DFT results

| Formula | Space group | Case | Functional | Volume [Å³/atom] |
|---|---|---|---|---|
| monoclinic BaSr2Zn3O6 | C2 | under an applied pressure of 1.5 GPa | rigid-ion Morse (force field) | 15.6 |
| tetragonal LaCu4Zn2 | I4/mmm | - | r²SCAN | 15.3 |